Simulation summary

DFT (r2SCAN) run on Ta4Co2C (Fd-3m) finished: minimum tantalum–carbon bond distance d_min = 2.17 Å, minimum tantalum–cobalt bond distance d_min = 2.51 Å
DFT (r2SCAN) run on LiEuW₂O₈ (P2/c) finished: minimum tungsten–oxygen bond distance d_min = 1.77 Å, minimum lithium–oxygen bond distance d_min = 2.03 Å, minimum europium–oxygen bond distance d_min = 2.28 Å
DFT (r2SCAN) run on NbRhIr₂ (P4/mmm) finished: minimum niobium–iridium bond distance d_min = 2.75 Å, minimum rhodium–iridium bond distance d_min = 2.75 Å
DFT (r2SCAN) run on La₂RhCu₂ (C2/m) finished: distance between nearest copper atoms = 2.42 Å, minimum rhodium–copper bond distance d_min = 2.57 Å, minimum lanthanum–rhodium bond distance d_min = 2.91 Å
DFT (r2SCAN) run on Ca2Ni5Zn5 (Pmmm) finished: minimum nickel–zinc bond distance d_min = 2.44 Å, distance between nearest zinc atoms = 2.52 Å, minimum calcium–zinc bond distance d_min = 2.85 Å
DFT (r2SCAN) run on Ti2Fe3Ge (R-3m) finished: distance between nearest iron atoms = 2.41 Å, minimum iron–germanium bond distance d_min = 2.44 Å, minimum titanium–iron bond distance d_min = 2.82 Å
DFT (r2SCAN) run on Cu₃AuZn₂ (C2/c) finished: distance between nearest copper atoms = 2.38 Å, minimum copper–gold bond distance d_min = 2.53 Å, distance between nearest zinc atoms = 2.55 Å
r2SCAN+rVV10 run on C4H10N2S (P21/c) finished: minimum hydrogen–nitrogen bond distance d_min = 1.02 Å, minimum carbon–hydrogen bond distance d_min = 1.09 Å, minimum carbon–nitrogen bond distance d_min = 1.35 Å, minimum carbon–sulfur bond distance d_min = 1.70 Å
DFT (r2SCAN) run on MgSc₂Zr₃N₆ (C2/m) finished: minimum zirconium–nitrogen bond distance d_min = 2.23 Å, minimum scandium–nitrogen bond distance d_min = 2.26 Å, minimum magnesium–nitrogen bond distance d_min = 2.27 Å
DFT (r2SCAN) run on Li₂S₂ (lithium disulfide) (P4₂/mnm) finished: distance between nearest sulfur atoms = 2.11 Å, minimum lithium–sulfur bond distance d_min = 2.45 Å
DFT (r2SCAN) run on Ca3Co4As4 (I-43m) finished: minimum cobalt–arsenic bond distance d_min = 2.30 Å, minimum calcium–arsenic bond distance d_min = 2.97 Å
DFT (r2SCAN) run on La₅Rh₂Ag (I4/mcm) finished: minimum lanthanum–rhodium bond distance d_min = 2.95 Å, minimum lanthanum–silver bond distance d_min = 3.43 Å
r2SCAN+U run on CdCrPuO₆ (P-31c) finished: minimum chromium–oxygen bond distance d_min = 1.97 Å, minimum plutonium–oxygen bond distance d_min = 2.02 Å, minimum cadmium–oxygen bond distance d_min = 2.30 Å
DFT (r2SCAN) run on Rh2NbSn (I4/mmm) finished: minimum rhodium–niobium bond distance d_min = 2.80 Å, minimum rhodium–tin bond distance d_min = 2.80 Å
DFT (r2SCAN) run on YCuAsO (P4/nmm) finished: minimum yttrium–oxygen bond distance d_min = 2.23 Å, minimum copper–arsenic bond distance d_min = 2.42 Å
r2SCAN+rVV10 run on C10H8Br2N2Pb (C2/c) finished: minimum hydrogen–carbon bond distance d_min = 1.08 Å, minimum nitrogen–carbon bond distance d_min = 1.34 Å, minimum nitrogen–lead bond distance d_min = 2.51 Å, minimum hydrogen–bromine bond distance d_min = 2.79 Å
r2SCAN+U+rVV10 run on InCrSbF6 (P1) finished: minimum chromium–fluorine bond distance d_min = 1.93 Å, minimum antimony–fluorine bond distance d_min = 1.95 Å, minimum indium–fluorine bond distance d_min = 2.33 Å
DFT (r2SCAN) run on HfPd2 (Cmcm) finished: minimum hafnium–palladium bond distance d_min = 2.72 Å
r2SCAN+rVV10 run on NaHfTe2 (P-3m1) finished: minimum hafnium–tellurium bond distance d_min = 2.91 Å, minimum sodium–tellurium bond distance d_min = 3.15 Å
r2SCAN+rVV10 run on Cs₂AgIrCl₆ (Fm-3m) finished: minimum iridium–chlorine bond distance d_min = 2.37 Å, minimum silver–chlorine bond distance d_min = 2.69 Å, minimum cesium–chlorine bond distance d_min = 3.58 Å
r2SCAN+rVV10 run on Na₂Pb₂USe₆ (C2/m) finished: minimum uranium–selenium bond distance d_min = 2.67 Å, minimum sodium–selenium bond distance d_min = 2.99 Å, minimum lead–selenium bond distance d_min = 2.99 Å
r2SCAN+rVV10 run on CaLaAuSe₃ (Cmcm) finished: minimum gold–selenium bond distance d_min = 2.59 Å, minimum calcium–selenium bond distance d_min = 3.01 Å, minimum lanthanum–selenium bond distance d_min = 3.01 Å
DFT (r2SCAN) run on Cs₂PaO₄ (I4/mmm) finished: minimum protactinium–oxygen bond distance d_min = 2.00 Å, minimum cesium–oxygen bond distance d_min = 3.13 Å
r2SCAN+rVV10 run on C₁₂H₂₀AuN₃Se (P-1) finished: minimum hydrogen–carbon bond distance d_min = 1.07 Å, minimum nitrogen–carbon bond distance d_min = 1.17 Å, minimum carbon–selenium bond distance d_min = 1.83 Å, minimum gold–carbon bond distance d_min = 2.02 Å